Computed values

Q: What does r²SCAN+U+rVV10 give for tetragonal RaFeCl₄ (space group I4₁22, no. 98)?
A: The formation energy per atom is -1.98 eV per atom.

Q: What does DFT (r2SCAN) give for ZnMnSnSe4 (space group Imma)?
A: The formation energy per atom is -0.65 eV per atom.

Q: What does DFT (r2SCAN) give for monoclinic MgMn₂Pd₃ (space group P2/m, no. 10)?
A: The formation energy per atom is -0.58 eV per atom.

Q: What does DFT (r2SCAN) give for orthorhombic Pb₂BiAlS₅ (space group Cmc2₁, no. 36)?
A: The formation energy per atom is -0.77 eV per atom.

Task: estimate the DFT (r2SCAN) result for tetragonal Mg₂TiAl₅ (space group I4/mmm, no. 139).
Answer: formation energy per atom -0.17 eV per atom

Task: estimate the r²SCAN+rVV10 result for triclinic NaAgAu₂Br₆ (space group P1, no. 1).
Answer: formation energy per atom -0.49 eV per atom

Q: What does DFT (r2SCAN) give for orthorhombic RhCu₅Al₆ (space group Cmmm, no. 65)?
A: The formation energy per atom is -0.39 eV per atom.

Q: What does DFT (r2SCAN) give for monoclinic MgPtGa₆ (space group C2/m, no. 12)?
A: The formation energy per atom is -0.20 eV per atom.

Task: estimate the DFT (r2SCAN) result for monoclinic Ba₈Ru₃N₈ (space group C2/m, no. 12).
Answer: formation energy per atom -0.64 eV per atom

Task: estimate the DFT (r2SCAN) result for monoclinic Rb₂SrCu₃F₁₂ (space group C2/m, no. 12).
Answer: formation energy per atom -2.50 eV per atom

Q: What does DFT (r2SCAN) give for ScPd14In (space group P4/mmm)?
A: The formation energy per atom is -0.35 eV per atom.

Task: estimate the DFT (r2SCAN) result for orthorhombic NiRhAl₂ (space group Pmma, no. 51).
Answer: formation energy per atom -0.89 eV per atom

Q: What does DFT (r2SCAN) give for tetragonal Hf₂TiZnN (space group P4/mmm, no. 123)?
A: The formation energy per atom is -0.89 eV per atom.

Q: What does DFT (r2SCAN) give for trigonal Sr₃Al₂TiO₉ (space group P3̄m1, no. 164)?
A: The formation energy per atom is -3.06 eV per atom.

Q: What does DFT (r2SCAN) give for orthorhombic Pd₈SnBi₂ (space group Immm, no. 71)?
A: The formation energy per atom is -0.32 eV per atom.

Task: estimate the DFT (r2SCAN) result for cubic Ra₂YReO₆ (space group Fm3̄m, no. 225).
Answer: formation energy per atom -2.85 eV per atom